hydroxylated (1̄11) surface of monoclinic HfO₂ with 2.3 terminal and 2.3 bridging OH groups per nm², surface Hf atom (bonded to 7 O; 1.6 Å below the adsorbate-free surface's top heavy atom) beside reacted HF (split into F (on Hf) and H (on O)), adsorbed at an areal density of 0.76/nm² | HSE06 ΔSCF on r²SCAN+rVV10 geometries (remark: its lab check passed, but had no case like this; other products may be lower; less sure for a transition metal in a compound) | Hf 4f7/2 BE shift from the substrate signal 0.32 eV